| crystal | functional | remark | result |
|---|---|---|---|
| orthorhombic GeS(100)/rhombohedral Sb$_{2}$Te$_{2}$Se(0001) | r²SCAN+rVV10 | - | W$_{sep}$ 0.35 J m-2; minimum distance across the interface d$_{min}$ 3.61 Å; interface dipole potential 0.05 eV |
| monoclinic NbTe$_{2}$(20-1) contact to orthorhombic Ge$_{2}$ON$_{2}$(110) | r²SCAN+rVV10 with HSE06 band edges | this method failed a lab check: a barrier's change between two metals on one substrate | Schottky barrier height for electrons 2.40 eV; Schottky barrier height for holes 2.06 eV |
| ScPt3 on AlGaN2(0001) | r²SCAN with HSE06 band edges | this method failed its lab check | Schottky barrier height for electrons 2.64 eV; Schottky barrier height for holes 1.55 eV |
| orthorhombic Sr$_{3}$Sn$_{2}$O$_{7}$(100)/cubic GaAs(100) heterostructure | r²SCAN+rVV10 with HSE06 band edges | - | hole barrier from Sr$_{3}$Sn$_{2}$O$_{7}$ into GaAs -3.04 eV; electron barrier from GaAs into Sr$_{3}$Sn$_{2}$O$_{7}$ -0.22 eV |
| tetragonal Ta$_{5}$Si$_{3}$(110)/rhombohedral AlF$_{3}$(01-12) | r²SCAN+rVV10 | this method failed a lab check: work of separation | W$_{sep}$ 0.76 J m-2 |
| interface between Sb(0001) and Y$_{2}$SiO$_{5}$(001) | r²SCAN+rVV10 with HSE06 band edges | - | Schottky barrier height for electrons 3.72 eV |
| I-42d ZnSnP2(110) on P-4m2 Ga2AsP(100) [zincblende (110)] | r²SCAN+rVV10 | not checked against measurements | hole barrier from ZnSnP$_{2}$ into Ga$_{2}$AsP -0.10 eV; electron barrier from Ga$_{2}$AsP into ZnSnP$_{2}$ -0.20 eV |
| cubic LaSn$_{3}$(110)/trigonal SiO$_{2}$(01-11) | r²SCAN+rVV10 | this method failed a lab check: work of separation | W$_{sep}$ 1.27 J m-2 |
| Al$_{0.625}$Ga$_{0.375}$As$_{0.0625}$Sb$_{0.9375}$/AlAs$_{1-x}$Sb$_{x}$ (x = 0.9375) heterostructure on a (001) GaSb substrate | HSE06 + SOC | - | electron barrier from Al$_{0.625}$Ga$_{0.375}$As$_{0.0625}$Sb$_{0.9375}$ into AlAs$_{0.0625}$Sb$_{0.9375}$ 0.000 eV; hole barrier from Al$_{0.625}$Ga$_{0.375}$As$_{0.0625}$Sb$_{0.9375}$ into AlAs$_{0.0625}$Sb$_{0.9375}$ 0.172 eV; theoretical bandgap of Al$_{0.625}$Ga$_{0.375}$As$_{0.0625}$Sb$_{0.9375}$ 1.330 eV; theoretical bandgap of AlAs$_{0.0625}$Sb$_{0.9375}$ 1.502 eV |
| Mg$_{2}$Y/AlGaN$_{2}$(000-1) interface | r2SCAN meta-GGA | - | interfacial energy -0.44 J m-2 |
| Fm-3m Ni(100) on Ibam SiS2(010) | r²SCAN+rVV10 | - | minimum distance across the interface d$_{min}$ 2.19 Å; interface dipole potential -0.40 eV |
| largely disordered Mg on amorphous Al2O3 with 2 O/nm² between them | r²SCAN with HSE06 band edges | a learned potential made the glass; doubtful | Schottky barrier height for holes 5.152 eV |